First-principles data

rev-vdW-DF2 gives the SiN/Rh(211) adsorption system a d_min(N–Rh), adsorbate N to surface Rh of 1.96 Å, a d_min(Si–Rh), adsorbate Si to surface Rh of 2.32 Å and a N-Si bond length of the adsorbed species of 1.76 Å.